DFT results

fivefold-coordinated site on FeF$_{3}$(01-12), reaction Fe(CH3)* + F* + Al(CH3)3(g) → Fe(CH3)2* + AlF(CH3)2(g) at a top Fe atom (originally bonded to 5 F), 1.33 nm² cell by RPBE//r2SCAN+rVV10 (remark: not checked against measurements; a state may be metastable; its electronic state is in doubt) → reaction energy of the ligand's uptake 0.07 eV
tetragonal strontium titanate in I4/mcm, Au$_{\mathrm{Ti}}$ defect, charge 0, spin 1/2, about C1 symmetry, nucleus: O with 1 Ti at 1.87 Å, 1 Au at 2.14 Å and 3 Sr at 2.54 to 2.89 Å, 2.14 Å from the atom with the most spin by r2SCAN on HSE06 geometries (remark: this charge is never the stable one; some of the distortion may be the host's own) → quadrupole coupling eQVzz/h of ¹⁷O -5.28 MHz, net spin on the atom (in its Voronoi cell) 0.197 electrons
ZnO in P63mc, Sn on Zn's site at the threading screw (c-type) dislocation, Burgers vector [0001], line along [0001], lowest core structure found, one defect per 10.4 Å of line by DFT-r2SCAN → distance from Sn to its nearest atom (in the bulk, charge +2) 1.97 Å, Löwdin charge of Sn (in the bulk, charge +2) 1.56 e
polar Pca2₁ phase of Hf$_{0.5}$Zr$_{0.5}$O$_{2}$ with 6.25 cat.% Ce, (001) film at +3% biaxial strain, one quasi-random Hf15Zr15Ce2O64 cell, uniform polarization reversal through the tetragonal structure by r2SCAN+rVV10 (remark: the tetragonal structure is no minimum here, so the path may pass by others) → mean travel of the anions relative to the cations 0.474 Å, effective charge of an anion over its travel -1.81 e